Computed values

According to DFT-PBEsol, tetragonal WO₃ [P4/nmm, #129] (+3% uniaxial strain along [110], other dimensions held) has a strain energy of 20.02 meV per atom and a stress along the uniaxial loading direction (positive for tension) of 15.20 GPa.
At the DFT-PBEsol level, tetragonal PbLaScO₄ [I4mm, #107] (-1.5% uniaxial strain along [001]) shows an average Poisson strain of 0.661 %.